1. dialuminum triselenide [P2₁/c, #14]: r2SCAN+rVV10 mean atoms-in-molecules (AIM) basin volume for Al 6.2 Å3, mean atoms-in-molecules (AIM) basin volume for Se 39.4 Å3
2. Ba₂Zn₄In₃Ge [P-4m2, #115]: r²SCAN mean atoms-in-molecules (AIM) basin volume for Ba 27.6 Å3, mean atoms-in-molecules (AIM) basin volume for Zn 20.8 Å3, mean atoms-in-molecules (AIM) basin volume for In 27.4 Å3, mean atoms-in-molecules (AIM) basin volume for Ge 26.6 Å3
3. FeRh₂Ir₂ [Immm, #71]: r²SCAN mean atoms-in-molecules (AIM) basin volume for Fe 9.5 Å3, mean atoms-in-molecules (AIM) basin volume for Rh 13.5 Å3, mean atoms-in-molecules (AIM) basin volume for Ir 15.9 Å3
4. Y₂Ni₂Al [Immm, #71]: r²SCAN mean atoms-in-molecules (AIM) basin volume for Y 16.2 Å3, mean atoms-in-molecules (AIM) basin volume for Ni 21.9 Å3, mean atoms-in-molecules (AIM) basin volume for Al 17.1 Å3
5. Y2Pd5Sn2 [P4/mmm]: r²SCAN mean atoms-in-molecules (AIM) basin volume for Y 15.6 Å3, mean atoms-in-molecules (AIM) basin volume for Pd 19.9 Å3, mean atoms-in-molecules (AIM) basin volume for Sn 23.2 Å3
6. Tl₅Nb₂Cl₁₂ [C2/m, #12]: r2SCAN+rVV10 mean atoms-in-molecules (AIM) basin volume for Tl 30.9 Å3, mean atoms-in-molecules (AIM) basin volume for Nb 12.7 Å3, mean atoms-in-molecules (AIM) basin volume for Cl 29.0 Å3
7. Co₂Pt [Cmcm, #63]: r²SCAN mean atoms-in-molecules (AIM) basin volume for Co 10.2 Å3, mean atoms-in-molecules (AIM) basin volume for Pt 16.8 Å3
8. FePt3 [C2/m]: r²SCAN mean atoms-in-molecules (AIM) basin volume for Fe 10.0 Å3, mean atoms-in-molecules (AIM) basin volume for Pt 16.3 Å3